Computed values

## BaMnO₂Cl (Cmcm)
r2SCAN+U results
field gradient Vzz (Cl): 0.97 ×10²¹ V/m²
field gradient's asymmetry (Cl): 0.06
quadrupole coupling size (Cl): 1.92 MHz
highest NQR line (Cl): 0.960 MHz

## K₂CaPu₃O₁₂ (potassium calcium plutonium oxide) (C2/m)
DFT-r2SCAN results
formation energy: -2.57 eV/atom

## USbSe₄ (C2/m)
r2SCAN+rVV10 results
field gradient Vzz (Sb): 5.92 ×10²¹ V/m²
field gradient's asymmetry (Sb): 0.57
quadrupole coupling size (Sb): 77.8 MHz
highest NQR line (Sb): 22.1 MHz

## intermetallic YPd₂Au₈ (C2/m)
DFT-r2SCAN results
colour CIELAB (L*): 79
colour CIELAB (a*): 2
colour CIELAB (b*): 6
colour CIELAB (C*): 6

## KPbGaF₆ (potassium lead gallium fluoride) (P312)
DFT-r2SCAN results
electrons per atom (filled shells, K 3p): 6.0
band centre from the valence band top (filled shells, K 3p): -10.49 eV
electrons per atom (filled shells, Pb 6s): 1.9
band centre from the valence band top (filled shells, Pb 6s): -4.28 eV
electrons per atom (filled shells, Pb 6p): 0.6
band centre from the valence band top (filled shells, Pb 6p): -3.11 eV

## Zr₄GeTe₄ (C2/m)
r2SCAN+rVV10 results
interband ε2 (3 eV): 9.0
interband ε2 (5 eV): 10

## PdIrTe₆ (palladium iridium telluride) (R-3)
r2SCAN+rVV10 results
electrons per atom (filled shells, Pd 4d): 9.1
band centre from the Fermi level (filled shells, Pd 4d): -4.07 eV
electrons per atom (filled shells, Ir 5d): 8.0
band centre from the Fermi level (filled shells, Ir 5d): -3.41 eV
electrons per atom (filled shells, Te 5s): 1.9
band centre from the Fermi level (filled shells, Te 5s): -11.69 eV

## intermetallic ScTi₂Ir₃ (P4/mmm)
DFT-r2SCAN results
unscreened plasma energy of free electrons: 3.94 eV
least unscreened plasma energy over polarisations: 3.55 eV
lowest plasmon: 12.46 eV
sunlight absorbed by an opaque piece: 44 %
daylight through a 10 nm film: 15 %
width of hyperbolic range: 0.00 eV

## Rb₃ThU₂O₉ (rubidium thorium uranium oxide) (P3m1)
r2SCAN+U results
energy above hull: 48 meV/atom
density: 7.25 g/cm³

## Na4FeI6F (F-43m)
r2SCAN+U+rVV10 results
distance to the next valence band of its spin: 0.00 eV

## intermetallic Y₆MgIn₃ (P2₁/m)
DFT-r2SCAN results
nearest neighbours (Y–In): 3.09 Å
nearest neighbours (Y–Mg): 3.17 Å
nearest neighbours (Y–Y): 3.30 Å

## CsYP₄O₁₂ (P2₁/c)
DFT-r2SCAN results
electron mass (at 4° from c): 0.56 m_e
electron mass (along b): 0.58 m_e
electron mass (at 4° from the normal to the bc plane): 0.59 m_e

## CdO (cadmium oxide) (P6₃mc)
DFT-r2SCAN results
distance to the next valence band: 0.00 eV

## Sc2Zr4Sn3N3 (C2/c)
DFT-r2SCAN results
states at the Fermi level per eV per atom of its element (Sc 3d): 0.46
states at the Fermi level per eV per atom of its element (Zr 4d): 0.67
states at the Fermi level per eV per atom of its element (Sn 5s): 0.029
states at the Fermi level per eV per atom of its element (Sn 5p): 0.24
states at the Fermi level per eV per atom of its element (N 2p): 0.066

## Sb₃AsSe₆ (P2₁/m)
DFT-HSE06 results
calculated least direct gap: 0.56 eV
calculated band gap with spin-orbit coupling: 0.37 eV
calculated least direct gap with spin-orbit coupling: 0.54 eV

## CsYBe₂F₈ (cesium yttrium beryllium fluoride) (R32)
DFT-HSE06 results
calculated band gap: 8.88 eV

## Sc2NiCu (P4/mmm)
DFT-r2SCAN results
volume: 16.3 Å³/atom

## Y₄BeI₅ (yttrium beryllium iodide) (C2/m)
r2SCAN+rVV10 results
reflectance (450 nm): 22 %
reflectance (550 nm): 21 %
reflectance (633 nm): 23 %
reflectance (650 nm): 23 %

## Ti₃O₃N₂ (Cm)
DFT-HSE06 results
calculated band gap: 2.84 eV

## Mg₄NF₅ (C2/m)
DFT-r2SCAN results
electron effective mass: 0.48 m_e

## intermetallic TiTa₂Pt (Ama2)
DFT-r2SCAN results
bulk modulus: 221 GPa

## BaSc₂O(BO₃)₂ (R32)
DFT-r2SCAN results
quadrupole coupling size (Sc): 28.3 MHz
highest NQR line (Sc): 6.06 MHz
field gradient Vzz (B): 2.68 ×10²¹ V/m²
field gradient's asymmetry (B): 0.00
quadrupole coupling size (B): 2.63 MHz
highest NQR line (B): 1.32 MHz

## ScFeZn11 (C2/m)
DFT-r2SCAN results
magnetic moment: 0.00 μB/atom

## RbTlCdI₄ (rubidium thallium cadmium iodide) (P2₁/m)
r2SCAN+rVV10 results
nearest neighbours (Cd–I): 2.76 Å
nearest neighbours (Tl–I): 3.50 Å
nearest neighbours (Rb–I): 3.61 Å